## gaseous SnCl2(OH)2, name: dichlorodihydroxotin
ωB97M-V//ωB97X-D3(BJ) results
Sn 5s share of the extra electron's orbital in the relaxed anion: 32 %
Cl 3p share of the extra electron's orbital in the relaxed anion: 32 %
Sn 5p share of the extra electron's orbital in the relaxed anion: 18 %
O 2p share of the extra electron's orbital in the relaxed anion: 12 %
share of the extra electron's orbital in the relaxed anion that lies outside the free atoms' occupied shells: 4 %
root-mean-square radius of the extra electron's orbital in the relaxed anion: 2.2 Å

## gaseous SnF4(PMe3), name: tetrafluoro(trimethylphosphine)tin
ωB97M-V//ωB97X-D3(BJ) results
Sn 5s share of the extra electron's orbital in the relaxed anion: 37 %
F 2p share of the extra electron's orbital in the relaxed anion: 23 %
Sn 5p share of the extra electron's orbital in the relaxed anion: 20 %
P 3p share of the extra electron's orbital in the relaxed anion: 6 %
share of the extra electron's orbital in the relaxed anion that lies outside the free atoms' occupied shells: 5 %
root-mean-square radius of the extra electron's orbital in the relaxed anion: 2.1 Å

## gaseous SnCl3Br, name: bromotrichlorotin
ωB97M-V//ωB97X-D3(BJ) results
Sn 5s share of the extra electron's orbital in the relaxed anion: 34 %
Cl 3p share of the extra electron's orbital in the relaxed anion: 29 %
Br 4p share of the extra electron's orbital in the relaxed anion: 23 %
Sn 5p share of the extra electron's orbital in the relaxed anion: 10 %
root-mean-square radius of the extra electron's orbital in the relaxed anion: 2.4 Å

## gaseous SnCl2(OMe), name: dichloro(methoxo)tin
ωB97M-V//ωB97X-D3(BJ) results
Sn 5s share of the extra electron's orbital in the relaxed anion: 31 %
Cl 3p share of the extra electron's orbital in the relaxed anion: 30 %
Sn 5p share of the extra electron's orbital in the relaxed anion: 27 %
O 2p share of the extra electron's orbital in the relaxed anion: 7 %
root-mean-square radius of the extra electron's orbital in the relaxed anion: 2.1 Å